DFT-LDA run on AlB2InP4 (R3m) finished: near-Fermi-level density of states (DOS, window half-width ≈ 0.2 eV) = 0.080 states/eV per atom
DFT-LDA run on VMoO5 (vanadyl molybdate) (P4/n) finished: net magnetization = 0.00 μB/atom
DFT (PBE) run on BiGa5Sb4 (R3m) finished: unit-cell parameter a = 4.432 Å, unit cell dimension c = 54.13 Å, volumetric mass density = 5.651 g/cm^3, ⟨dNN⟩ = 2.700 Å
PBE+U run on Hf2KLaO6 (Pmm2) finished: electron effective mass = 0.60 m₀
PET-OMat-S (machine-learned potential) run on C5Si4Sn (P3m1) (remark: without LO-TO splitting) finished: maximum zone-center phonon frequency (no LO-TO splitting) = 913 cm-1
HSE06 hybrid DFT run on GeSe2 (germanium diselenide) (I-42d), uniaxial [001] strain of +3% finished: computed direct gap Eg,dir = 2.545 eV; vs lab value: unstrained GeSe2 (P21/c): band gap = 2.5 eV (crystalline)
DFT-LDA run on CdO2Zn (R3m) (remark: doubtful: it includes the strain energy of another functional's geometry) finished: formation enthalpy = -1.41 eV/atom
GFN1-xTB (tight binding) run on WS2 (tungsten disulphide), 2D sheet, uniaxial strain of +2% in the sheet plane, transverse to the shortest primitive vector finished: strain energy = 3.975 meV/atom, σ2D (uniaxial, tensile positive) = 2.097 N/m
DFT (PBEsol) run on CuLi2N (P3m1), uniaxial [11-20] strain of +4.5% finished: volume per atom = 11.0 A^3/atom
MACE-MPA-0+D3(BJ) (machine-learned potential) run on Ca2O6SnTi (Fm-3m) finished: formation enthalpy = -2.84 eV/atom
r2SCAN meta-GGA run on GaGe2InTe5 (P3m1), under an applied pressure of 2 GPa finished: DOS at the Fermi level = 0.299 states/eV per atom
r2SCAN meta-GGA run on NbMoN2 (P-6m2) finished: formation enthalpy = -0.84 eV/atom
DFT (PBE) run on hawleyite (cadmium sulphide), biaxially strained by -0.5% in the (001) plane finished: computed electronic band gap = 1.03 eV; vs lab value: unstrained CdS (sphalerite, F-43m): band gap = 2.4 eV
rev-vdW-DF2 run on SSeTe2W2 (P3m1) finished: volume per atom = 22.1 A^3/atom
r2SCAN meta-GGA run on CHfMo5N5 (P3m1) finished: near-Fermi-level density of states (DOS, window half-width ≈ 0.4 eV) = 0.396 states/eV per atom
EAM (force field) run on MoCo2 (Fd-3m), +2.4% biaxial strain in the (001) plane, other dimensions held finished: strain energy = 17.66 meV/atom, average in-plane normal stress (+ tensile, − compressive) = 8.696 GPa
WC run on GeNbSi2Ti2 (P2/m), biaxially strained by +4.5% in the (001) plane finished: near-Fermi-level density of states (DOS, window half-width ≈ 0.2 eV) = 0.588 states/eV per atom
DFT (PBE) run on OSb2Sc4 (I4/mmm) finished: volume per atom = 20.2 A^3/atom
PBE+D3(BJ) run on BrClV (Cm) finished: directionally averaged hole effective mass (harmonic mean) = 2.514 m₀, maximum local spin moment = 2.324 Bohr magnetons
DFT (PBE) run on Ge4Si3Ti (P-43m) finished: directionally averaged hole effective mass (harmonic mean) = 3.243 m₀, shear modulus (VRH average) = 23.50 GPa, modulus of elasticity (Hill average) = 63.10 GPa, C11 = 93.80 GPa, C12 = 53.21 GPa
DFT (PBEsol) run on MnRuAs (P-62m), at 3 GPa finished: ΔV/V = -1.539 %
r2SCAN+rVV10 run on BiGeSbTe4 (R-3m), under an applied pressure of 8 GPa finished: unit-cell parameter a = 4.122 Å, unit cell dimension c = 78.38 Å, volumetric mass density = 7.894 g/cm^3, ⟨dNN⟩ = 2.915 Å, shortest Te nearest-neighbour distance = 2.864 Å, distance from Te to its farthest first-shell neighbor = 3.141 Å
DFT (PBE) run on Mg5O6Zn (Cmmm), under an applied pressure of 12 GPa finished: computed electronic band gap = 3.33 eV
r2SCAN meta-GGA run on Ba2FeTaO6 (P4/mmm), no spin (remark: doubtful) finished: near-Fermi-level density of states (DOS, window half-width ≈ 0.4 eV) = 0.397 states/eV per atom
DFT-LDA run on GeSb2Te4, sheet (remark: doubtful) finished: EA = 4.34 eV
DFT (PBEsol) run on C2MoSi (P-4m2), biaxially strained by +2% in the (001) plane finished: unit-cell parameter a = 3.178 Å, unit cell dimension c = 4.680 Å, volumetric mass density = 5.200 g/cm^3, ⟨dNN⟩ = 1.948 Å, shortest Mo nearest-neighbour distance = 2.029 Å, distance from Mo to its farthest first-shell neighbor = 2.029 Å
MACE-MPA-0 (machine-learned potential) run on ScAlN2 (Pna21) finished: total-energy difference E − E_P3m1 = -32.50 meV/atom
DFT (PBE) run on AuIrTi6 (Pm-3), uniaxial [001] strain of +3% finished: computed electronic band gap = 0.00 eV
DFT (PBE) run on Ce2InNi2 (P4/mbm) finished: near-Fermi-level density of states (DOS, window half-width ≈ 0.2 eV) = 1.640 states/eV per atom
DFT (PBE) run on PtNi2 (C2/m) finished: unit-cell parameter a = 11.21 Å, unit-cell parameter b = 2.674 Å, unit cell dimension c = 5.234 Å, volumetric mass density = 13.65 g/cm^3, ⟨dNN⟩ = 2.514 Å, conventional unit-cell parameter β = 104.3 °
revTPSS run on CN5V5Zr (P3m1), +2% biaxial strain parallel to (0001), zero out-of-plane strain finished: near-Fermi-level density of states (DOS, window half-width ≈ 0.4 eV) = 0.466 states/eV per atom
DFT (PBEsol) run on MgMnC2O6 (R-3) finished: shear modulus (VRH average) = 53.98 GPa, modulus of elasticity (Hill average) = 139.3 GPa, C11 = 231.8 GPa, C12 = 85.70 GPa, C13 = 67.88 GPa, C33 = 133.8 GPa